First-principles data

Hf3TiRh4Ge4 (hafnium titanium rhodium germanide) in Pm, no. 6 / r2SCAN+SOC / near-Fermi-level density of states (DOS, window half-width ≈ 0.4 eV) 0.615 states/eV per atom
TaNbRu4 intermetallic in P-3m1, no. 164 / PBEsol / near-Fermi-level density of states (DOS, window half-width ≈ 0.4 eV) 0.979 states/eV per atom
La2Pt8NiPd intermetallic in P6/mmm, no. 191, under biaxial strain of +2% in the (10-10) plane / r2SCAN / near-Fermi-level density of states (DOS, window half-width ≈ 0.4 eV) 0.697 states/eV per atom / strain energy Es 12.80 meV per atom / average of the two in-plane principal stresses (tension taken as positive) 5.357 GPa
NbW3SSe7 in P3m1 / GFN1-xTB (tight binding) / near-Fermi-level density of states (DOS, window half-width ≈ 0.4 eV) 0.326 states/eV per atom
TiNbSb (titanium niobium antimonide) in Pnma, no. 62 / r2SCAN+rVV10 / near-Fermi-level density of states (DOS, window half-width ≈ 0.4 eV) 0.553 states/eV per atom
Cu2C3S3 in P-1 / HSE06 / near-Fermi-level density of states (DOS, window half-width ≈ 0.4 eV) 0.110 states/eV per atom
NbMoWReSe8 in Pmm2, no. 25, under biaxial strain of +0.75% in the (010) plane / GFN1-xTB (tight binding) / near-Fermi-level density of states (DOS, window half-width ≈ 0.4 eV) 0.488 states/eV per atom / strain energy Es 0.945 meV per atom / average of the two in-plane principal stresses (tension taken as positive) 0.900 GPa
TaW3S5Se3 in Cm, no. 8, under biaxial strain of +1% in the (100) plane / rev-vdW-DF2 / near-Fermi-level density of states (DOS, window half-width ≈ 0.4 eV) 0.275 states/eV per atom / strain energy Es 2.808 meV per atom / average of the two in-plane principal stresses (tension taken as positive) 2.414 GPa
Hf2Zr2NbS10 (hafnium zirconium niobium sulfide) in P3m1, no. 156, under biaxial strain of +0.5% in the (0001) plane / MGGAC / near-Fermi-level density of states (DOS, window half-width ≈ 0.4 eV) 0.182 states/eV per atom
CoPt3Al12 intermetallic in P4/mmm, no. 123, under biaxial strain of -2.25% in the (001) plane / r2SCAN / near-Fermi-level density of states (DOS, window half-width ≈ 0.4 eV) 0.378 states/eV per atom / average of the two in-plane principal stresses (tension taken as positive) -7.049 GPa
NbTa3Co7Cu intermetallic in P3m1, no. 156 / PBEsol / near-Fermi-level density of states (DOS, window half-width ≈ 0.4 eV) 1.346 states/eV per atom / spin polarisation near the Fermi level -7.93 % / maximum atom-resolved spin moment 0.764 Bohr magnetons
Ru2SiGe in Fm-3m / WC / near-Fermi-level density of states (DOS, window half-width ≈ 0.4 eV) 0.213 states/eV per atom
KPrCdSe3 (potassium praseodymium cadmium selenide) in Cmcm, no. 63 / PBEsol / near-Fermi-level density of states (DOS, window half-width ≈ 0.4 eV) 0.931 states/eV per atom / spin polarisation near the Fermi level 99.99 % / maximum atom-resolved spin moment 2.034 Bohr magnetons
Sc4CSeS2 in P-1, no. 2 / LDA / near-Fermi-level density of states (DOS, window half-width ≈ 0.4 eV) 0.340 states/eV per atom
Nb10Pb7 intermetallic in P-31m, no. 162 / r2SCAN+SOC / near-Fermi-level density of states (DOS, window half-width ≈ 0.4 eV) 0.595 states/eV per atom
Y4ZnPdAu2Al8 in Cm, no. 8 / PBEsol / near-Fermi-level density of states (DOS, window half-width ≈ 0.4 eV) 0.371 states/eV per atom
Al3P2As in C2/c, no. 15 / BEEF-vdW / near-Fermi-level density of states (DOS, window half-width ≈ 0.4 eV) 0.341 states/eV per atom / ΔE relative to the Immm configuration 1.997 meV per atom
HfTi2Zn2Al2 intermetallic in C2/m, no. 12 / rev-vdW-DF2 (remark: doubtful: the average over energy may be far from the value at the Fermi level itself, and can even change the other way) / near-Fermi-level density of states (DOS, window half-width ≈ 0.4 eV) 0.764 states/eV per atom
As (arsenic) in Imma, no. 74 / rev-vdW-DF2 / near-Fermi-level density of states (DOS, window half-width ≈ 0.4 eV) 0.130 states/eV per atom
Ti6PdSn intermetallic in P-3, no. 147 / r2SCAN+D3(BJ) / near-Fermi-level density of states (DOS, window half-width ≈ 0.4 eV) 1.054 states/eV per atom / ΔE relative to the Pm-3 configuration -22.06 meV per atom
TiMo3S4Se4 in P3m1, no. 156 / r2SCAN+rVV10 / near-Fermi-level density of states (DOS, window half-width ≈ 0.4 eV) 0.125 states/eV per atom
Mo10B4AsP in I422, no. 97 / HSE06 / near-Fermi-level density of states (DOS, window half-width ≈ 0.4 eV) 0.518 states/eV per atom
Fe2Co2Cu5Au3 intermetallic in Cm, no. 8, -1.5% (001) biaxial strain, out-of-plane dimension fixed / HSE12s / near-Fermi-level density of states (DOS, window half-width ≈ 0.4 eV) 0.234 states/eV per atom / spin polarisation near the Fermi level -8.81 % / maximum atom-resolved spin moment 3.497 Bohr magnetons
Pt7Ge3Si in P-6m2 / HSE06 / near-Fermi-level density of states (DOS, window half-width ≈ 0.4 eV) 0.240 states/eV per atom